Computed values

1. cubic KTaO$_{3}$, optimized from Pm-3m input geometry: optB88-vdW bulk modulus 193 GPa [measured: bulk modulus 230 GPa]
2. K2LiP (Cmcm): DFT-r2SCAN bulk modulus 20 GPa
3. GeP$_{2}$ (Pa-3, no. 205): DFT-PBEsol bulk modulus 88 GPa
4. AsS2 (P-3m1): rev-vdW-DF2 bulk modulus 40 GPa
5. Ag$_{2}$PbMo$_{2}$O$_{8}$ (R-3m, no. 166): MACE-MPA-0 (machine-learned potential) bulk modulus 60 GPa
6. Sc$_{2}$Pd$_{3}$Ag (P4mm, no. 99): SevenNet-0 (machine-learned potential) bulk modulus 119 GPa
7. Ti$_{2}$NbSn (Cmcm, no. 63): MACE-MPA-0 (machine-learned potential) bulk modulus 132 GPa
8. Hg6STe5 (P3m1): Stillinger-Weber (force field) bulk modulus 46 GPa
9. Ag$_{2}$Bi$_{2}$O$_{2}$SSe (P4mm, no. 99): rev-vdW-DF2 bulk modulus 81 GPa
10. MgZr$_{3}$N$_{4}$ (Pm-3m, no. 221): HISS+SOC bulk modulus 264 GPa
11. InGa$_{4}$AlN$_{6}$ (Pmm2, no. 25): PET-MAD-S 1.6 (machine-learned potential) bulk modulus 184 GPa
12. Y$_{2}$GeC (P6$_{3}$/mmc, no. 194): DFT-PBEsol bulk modulus 89 GPa
13. InB$_{3}$P$_{3}$As (Cm, no. 8): PET-OMat-S (machine-learned potential) bulk modulus 103 GPa
14. Li2GeO3 (Imm2): MACE-MPA-0 (machine-learned potential) bulk modulus 74 GPa
15. ordered Y$_{2}$Ga$_{0.5}$In$_{0.5}$N$_{3}$ (C2/m, no. 12): PET-OMat-S (machine-learned potential) bulk modulus 153 GPa
16. Zr3AlP (Cmcm): DFT-PBEsol bulk modulus 111 GPa